Simulation summary

We ran BEEF-vdW on Cu2In in R3m and found that its ħω_p (directional average) is 8.040 eV, its Drude plasma frequency for light polarized in the basal plane is 7.923 eV, its c-axis unscreened plasma energy is 8.269 eV, its ⟨ρλ⟩ (orientational average) is 8.919 10⁻¹⁶ Ω m², its ab-plane ρ × λ is 9.040 10⁻¹⁶ Ω m² and its ρ0λ along c is 8.689 10⁻¹⁶ Ω m².
We ran PBEsol on CuMgScSn in F-43m (at the lattice parameters of MgScPdSn) and found that its ħω_p (directional average) is 3.680 eV and its ⟨ρλ⟩ (orientational average) is 21.86 10⁻¹⁶ Ω m².
We ran PBEsol on InTeZr in P4/nmm and found that its ħω_p (directional average) is 2.485 eV, its Drude plasma frequency for light polarized in the basal plane is 2.979 eV, its c-axis unscreened plasma energy is 0.880 eV, its ⟨ρλ⟩ (orientational average) is 35.33 10⁻¹⁶ Ω m², its ab-plane ρ × λ is 25.63 10⁻¹⁶ Ω m² and its ρ0λ along c is 145.2 10⁻¹⁶ Ω m².
We ran r2SCAN on AlSr in Pm-3m and found that its ħω_p (directional average) is 5.477 eV and its ⟨ρλ⟩ (orientational average) is 13.61 10⁻¹⁶ Ω m².
We ran r2SCAN on Ir2ZnZr in Fm-3m (at the lattice parameters of ZrCu2Zn) (remark: doubtful: two programs disagree under PBEsol) and found that its ħω_p (directional average) is 2.045 eV.
When MgZnSn in P63/mmc is calculated with PBEsol, the ħω_p (directional average) is 8.207 eV, the Drude plasma frequency for light polarized in the basal plane is 8.060 eV, the c-axis unscreened plasma energy is 8.492 eV, the ⟨ρλ⟩ (orientational average) is 9.199 10⁻¹⁶ Ω m², the ab-plane ρ × λ is 9.491 10⁻¹⁶ Ω m² and the ρ0λ along c is 8.666 10⁻¹⁶ Ω m².
When GaMg in Cmmm is calculated with LDA (remark: doubtful), the ħω_p (directional average) is 8.694 eV and the ⟨ρλ⟩ (orientational average) is 8.685 10⁻¹⁶ Ω m².
When CuNY3 in Pm-3m is calculated with PBEsol, the ħω_p (directional average) is 3.254 eV, the ⟨ρλ⟩ (orientational average) is 11.97 10⁻¹⁶ Ω m², the ν_VRH is 0.301, the longitudinal wave speed cL in a polycrystal is 5.105 km/s, the aggregate shear-wave velocity VS is 2.722 km/s and the elastic Debye temperature θD is 330.4 K.
When Ag3Al in Pmm2 is calculated with r2SCAN, the ħω_p (directional average) is 7.506 eV and the ⟨ρλ⟩ (orientational average) is 10.62 10⁻¹⁶ Ω m².
When AgCu5 in P-62m (at the lattice parameters of AgZn5) is calculated with r2SCAN (remark: doubtful: a control may not isolate what it is meant to, or may not be quite as described), the ħω_p (directional average) is 7.279 eV, the Drude plasma frequency for light polarized in the basal plane is 7.373 eV, the c-axis unscreened plasma energy is 7.085 eV, the ⟨ρλ⟩ (orientational average) is 8.941 10⁻¹⁶ Ω m², the ab-plane ρ × λ is 8.497 10⁻¹⁶ Ω m² and the ρ0λ along c is 9.983 10⁻¹⁶ Ω m².
We ran r2SCAN on InCuSb in F-43m (on the lattice of AgCuSb) and found that its ħω_p (directional average) is 7.810 eV and its ⟨ρλ⟩ (orientational average) is 10.08 10⁻¹⁶ Ω m².
When Ag3Ir in Pm-3m is calculated with PBEsol, the ħω_p (directional average) is 5.594 eV and the ⟨ρλ⟩ (orientational average) is 8.602 10⁻¹⁶ Ω m².
When AuCu2La3 in P4/mmm is calculated with r2SCAN, the ħω_p (directional average) is 5.134 eV, the Drude plasma frequency for light polarized in the basal plane is 5.338 eV, the c-axis unscreened plasma energy is 4.699 eV, the ⟨ρλ⟩ (orientational average) is 11.28 10⁻¹⁶ Ω m², the ab-plane ρ × λ is 10.49 10⁻¹⁶ Ω m² and the ρ0λ along c is 13.29 10⁻¹⁶ Ω m².
We ran PBEsol on TiV4Zr in F-43m and found that its ħω_p (directional average) is 4.083 eV, its ⟨ρλ⟩ (orientational average) is 7.218 10⁻¹⁶ Ω m² and its ν_VRH is 0.489.
When NbV2Au3 in P4/mmm is calculated with r2SCAN, the ħω_p (directional average) is 5.655 eV, the Drude plasma frequency for light polarized in the basal plane is 6.277 eV, the c-axis unscreened plasma energy is 4.139 eV, the ⟨ρλ⟩ (orientational average) is 7.921 10⁻¹⁶ Ω m², the ab-plane ρ × λ is 6.176 10⁻¹⁶ Ω m² and the ρ0λ along c is 18.22 10⁻¹⁶ Ω m².
We ran PBEsol on MgPtCu4 in F-43m and found that its ħω_p (directional average) is 5.555 eV, its ⟨ρλ⟩ (orientational average) is 10.46 10⁻¹⁶ Ω m², its ν_VRH is 0.333, its longitudinal wave speed cL in a polycrystal is 4.758 km/s, its aggregate shear-wave velocity VS is 2.379 km/s and its elastic Debye temperature θD is 338.5 K.